Computed values

- C3Ca3Se (#1): r²SCAN 24 component of the elastic stiffness tensor in Voigt notation -6.9 GPa, 25 component of the elastic stiffness tensor in Voigt notation -1.6 GPa, 26 component of the elastic stiffness tensor in Voigt notation -1.2 GPa, 34 component of the elastic stiffness tensor in Voigt notation 10.6 GPa, 35 component of the elastic stiffness tensor in Voigt notation -6.8 GPa, 36 component of the elastic stiffness tensor in Voigt notation -1.5 GPa
- MnV2S4 (C2/m): r²SCAN 11 component of the elastic stiffness tensor in Voigt notation 124 GPa, 12 component of the elastic stiffness tensor in Voigt notation 34.3 GPa, 13 component of the elastic stiffness tensor in Voigt notation 41.3 GPa, 22 component of the elastic stiffness tensor in Voigt notation 162 GPa, 23 component of the elastic stiffness tensor in Voigt notation 49.8 GPa, 33 component of the elastic stiffness tensor in Voigt notation 145 GPa
- As3Ge2Si (#12): r2SCAN+rVV10 46 component of the elastic stiffness tensor in Voigt notation 16.0 GPa
- AsGeP (#4): r2SCAN+rVV10 46 component of the elastic stiffness tensor in Voigt notation 4.1 GPa
- SrMnPdGe2 (I-4m2): r²SCAN 11 component of the elastic stiffness tensor in Voigt notation 138 GPa, 12 component of the elastic stiffness tensor in Voigt notation 36.2 GPa, 13 component of the elastic stiffness tensor in Voigt notation 55.6 GPa, 33 component of the elastic stiffness tensor in Voigt notation 134 GPa, 44 component of the elastic stiffness tensor in Voigt notation 55.6 GPa, 66 component of the elastic stiffness tensor in Voigt notation 37.6 GPa
- BaInNi2 (#166): r²SCAN 11 component of the elastic stiffness tensor in Voigt notation 126 GPa, 12 component of the elastic stiffness tensor in Voigt notation 74.2 GPa, 13 component of the elastic stiffness tensor in Voigt notation 22.2 GPa, 33 component of the elastic stiffness tensor in Voigt notation 84.6 GPa, 44 component of the elastic stiffness tensor in Voigt notation 12.3 GPa, 14 component of the elastic stiffness tensor in Voigt notation -2.4 GPa
- Ba3InMg2 (#65): r²SCAN 44 component of the elastic stiffness tensor in Voigt notation 19.7 GPa, 55 component of the elastic stiffness tensor in Voigt notation 19.1 GPa, 66 component of the elastic stiffness tensor in Voigt notation 3.4 GPa
- AlSiY2 (#38): r²SCAN 44 component of the elastic stiffness tensor in Voigt notation 52.5 GPa, 55 component of the elastic stiffness tensor in Voigt notation 47.5 GPa, 66 component of the elastic stiffness tensor in Voigt notation 85.3 GPa